DFT results

## low-density non-crystalline InGaZnO$_{4}$ (mass density 5.24 g/cm³), O atom (of a hydroxyl; neighbours Zn at 1.96 Å (which has 4 O), In at 2.13 Å (5 O); H at 0.966 Å; 0.97 Å from the defect) at interstitial H (charge +1; as a hydroxyl; nearest metals Zn at 2.5 Å, In at 2.7 Å, Ga at 3.2 Å, Ga at 3.4 Å and Zn at 3.5 Å)
HSE06 on r2SCAN geometries results
remark: such values missed their lab check; a learned potential made the glass
nuclear quadrupole coupling constant C_Q of ¹⁷O: -6.46 MHz
electric-field-gradient (EFG) asymmetry η: 0.67